First-principles data

Calculations on a surface Mo atom (bonded to 10 Mo, and to C and 2 O of the adsorbate; 0.1 Å above the adsorbate-free surface's top heavy atom) beside intact adsorbed CO2 on clean Mo(110) surface (areal coverage of 0.89 per square nanometer) with r2SCAN on r2SCAN+rVV10 geometries (remark: at best metastable, as a reacted form is lower) yield a Mo Bader charge (ground state) of 0.38 e and a q_Bader(Mo) with the core hole (hole charge included) of -0.04 e.